Simulation summary

With r²SCAN on r²SCAN+rVV10 geometries, we obtain for a Pca2_1 HfO₂ (001) slab in vacuum (6 cation layers) (polar axis c, 1×2 cell, with 2 × (OH⁻ added on the positive face and H⁺ added on the negative face), doped with 1 Be for Hf and 1 O vacancy per 52 Å² cell, dopants in the outermost cation layer at the polarization's negative face) (remark: the same calculation in r2SCAN+rVV10 missed its lab check; includes a lasting rearrangement of the host; the doped film is only metastable with the dopants in the middle) a segregation energy from the film's middle (negative if favorable) of -2.035 eV per Be.